Computed values

Within r2SCAN+rVV10//rev-vdW-DF2, the reaction MoCp(CO)2(NO)(g) + 1/6 (CH3)3CNH2(g) → Mo(s) + 1/6 CH3C(CH2)CH3(g) + 11/8 CH2CHCCH(g) + 3/2 CO2(g) + 7/12 N2(g) (remark: this method missed its lab check, putting depositions too far uphill) is found to have an electronic reaction energy of 1.83 eV, a reaction free energy with each gas at 1 bar (200 °C) of -0.19 eV, a reaction free energy with each gas at 1 bar (300 °C) of -0.58 eV and a reaction free energy with each gas at 1 bar (400 °C) of -0.96 eV. Interstitial Ni in ScAl7N8 (Cm) (an ordered alloy) was studied in r²SCAN, where its distance from the Ni atom to its nearest neighbour, N (charge +3) equals 1.89 Å, its distance from the Ni atom to its nearest neighbour, N (charge +2) equals 1.98 Å, its distance from the Ni atom to its nearest neighbour, N (charge +1) equals 1.86 Å, its distance from the Ni atom to its nearest neighbour, N (charge 0) equals 1.88 Å, its distance from the Ni atom to its nearest neighbour, N (charge -1) equals 1.94 Å and its distance from the Ni atom to its nearest neighbour, N (charge -2) equals 2.00 Å. The reaction Hf* + 4 Cl* + 3 HNMe2(g) → Hf vacancy + HfCl(NMe2)3(g) + 3 HCl(g) at a top Hf atom (originally bonded to 4 O and 3 Cl) on chlorinated (-111)-oriented slab of monoclinic HfO<sub>2</sub> with 9.2 × 10¹⁴ chlorine atoms per cm² (surface unit cell of 1.31 nm²) was studied in ωB97M-V//r2SCAN+rVV10 (remark: r2SCAN+rVV10 missed its lab check on which materials etch; includes the strain of a crowded layer; may include a rearrangement of the surface), where its overall reaction energy per atom removed equals 4.41 eV. a 5-layer WSe<sub>2</sub> slab with the stacking sequence AbA-BcB-CaC-AbA-BcB (anion positions in capital letters, lowest atomic plane first) was studied in HSE06 on r2SCAN+rVV10 geometries (remark: not checked against measurements), where its computed band gap equals 1.62 eV.